DFT results

According to HSE06, a sheet of BiSbSe3 (two layers, parallel, Se over a deeper Se) (remark: doubtful) has an electron affinity (EA) of 4.9 eV.